{"formula": "A-lanthanum oxide", "case": "N atom occupying an O lattice site (N_O), total magnetic moment 1 μB for q = +2 and 0 μB for q = +1", "xc": "HISS", "remark": "one charge is never the lowest (negative U); such values missed their lab check", "free-to-bound emission linewidth at 0 K (electron capture in charge state +2) [eV]": 0.49}
{"formula": "hexagonal gallium nitride", "case": "Zn-In pair (Zn_Ga–In_Ga), total magnetic moment 1 μB for q = 0 and 0 μB for q = -1", "xc": "HISS", "remark": "such values missed their lab check", "free-to-bound emission linewidth at 0 K (electron capture in charge state 0) [eV]": 0.47}
{"formula": "zinc-blende ZnS", "case": "Ti atom occupying a Zn lattice site (Ti_Zn), total magnetic moment 0 μB for q = +2 and 1 μB for q = +1", "xc": "DD-r2SCAN", "remark": "such values missed their lab check", "free-to-bound emission linewidth at 0 K (electron capture in charge state +2) [eV]": 0.31}
{"formula": "HZO (HfZrO4)", "sg": "No. 7", "case": "Rh atom occupying a Hf lattice site (Rh_Hf), spin-polarized, total moment 1 μB at charge state -4 and 0 μB at charge state -5, not the lowest-energy structure but a metastable one at charge state -4", "xc": "DD-r2SCAN", "remark": "it has rearranged away from the named sites; one charge is never the lowest (negative U); the host also self-traps holes; such values missed their lab check", "full width at half maximum of the emission band at 0 K for hole capture at charge -5 [eV]": 0.49}
{"formula": "zinc-blende gallium phosphide", "case": "Pd atom occupying a Ga lattice site (Pd_Ga), total magnetic moment 2 μB for q = +1 and 3 μB for q = 0", "xc": "HISS", "remark": "the spin is unsure; such values missed their lab check", "free-to-bound emission linewidth at 0 K (electron capture in charge state +1) [eV]": 0.15}
{"formula": "monoclinic HfO2", "sg": "P21/c", "case": "Ca on Hf's site next to interstitial F, net spin 1 μB at charge -2 and 0 μB at charge -3, in a metastable form at charge -3", "xc": "HSE", "remark": "one charge is never the lowest (negative U); the host also self-traps holes; such values missed their lab check", "full width at half maximum of the emission band at 0 K for hole capture at charge -3 [eV]": 0.52}
{"formula": "2H-aluminum nitride", "case": "H-Sc pair (H_i–Sc_Al), total magnetic moment 1 μB for q = 0 and 0 μB for q = -1", "xc": "HISS", "remark": "one charge is never the lowest (negative U); such values missed their lab check", "free-to-bound emission linewidth at 0 K (electron capture in charge state 0) [eV]": 0.80, "full width at half maximum of the emission band at 0 K for hole capture at charge -1 [eV]": 0.62}
{"formula": "4H-silicon carbide", "case": "F-F pair (F_i–F_C), at the k site of C, total magnetic moment 1 μ_B for q = +1 and 0 μ_B for q = 0", "xc": "HSE", "remark": "such values missed their lab check", "full width at half maximum of the emission band at 0 K for hole capture at charge 0 [eV]": 0.28}
{"formula": "c-boron nitride", "case": "Mn atom occupying a B lattice site (Mn_B), spin-polarized, total moment 1 μB at charge state +1 and 2 μB at charge state 0, not the lowest-energy structure but a metastable one at charge state 0", "xc": "r²SCAN", "remark": "a lower electronic state was found; such values missed their lab check", "free-to-bound emission linewidth at 0 K (electron capture in charge state +1) [eV]": 0.47, "full width at half maximum of the emission band at 0 K for hole capture at charge 0 [eV]": 0.52}
{"formula": "zincite (zinc oxide)", "case": "vacancy-In pair (V_O–In_Zn), spin-polarized, total moment 0 μB at charge state +3 and 1 μB at charge state +2, not the lowest-energy structure but a metastable one at charge state +3", "xc": "r²SCAN", "remark": "one charge is never the lowest (negative U); the pair isn't bound at some charges; one charge would lose its carrier to a band; such values missed their lab check", "free-to-bound emission linewidth at 0 K (electron capture in charge state +3) [eV]": 0.35}
{"formula": "Cu2O", "sg": "Pn-3m", "case": "interstitial H, net spin 1 μB at charge 0 and 0 μB at charge -1, in a metastable form at charge -1", "xc": "DD-r2SCAN", "remark": "such values missed their lab check", "free-to-bound emission linewidth at 0 K (electron capture in charge state 0) [eV]": 0.15, "full width at half maximum of the emission band at 0 K for hole capture at charge -1 [eV]": 0.16}
{"formula": "diamond cubic Si", "sg": "Fd-3m", "case": "Pt on Si's site next to interstitial F, net spin 1 μB at charge 0 and 0 μB at charge -1, in a metastable form at charge 0", "xc": "HISS", "remark": "such values missed their lab check", "free-to-bound emission linewidth at 0 K (electron capture in charge state 0) [eV]": 0.13, "full width at half maximum of the emission band at 0 K for hole capture at charge -1 [eV]": 0.11}